Task: estimate the r²SCAN result for AlGa3P4 [No. 115].
Answer: formation energy from the elements -0.58 eV per atom

Task: estimate the SCAN result for perovskite potassium magnesium hydride.
Answer: frequency of the lowest Γ-point optical mode (negative values denote imaginary frequencies) 184.0 cm⁻¹

Q: What does GGA-PBEsol give for NbNaS2 [No. 194] (uniaxial [0001] strain of -1.5%)?
A: The directionally averaged hole effective mass (harmonic mean) is 0.613 m₀.

Q: What does GGA-PBEsol give for silver indium sulfide [No. 166] (fixed NaInS2 cell)?
A: The average nearest-neighbour interatomic distance is 2.717 Å and the mean bond length between the Ag site and its 6 nearest neighbours is 2.820 Å.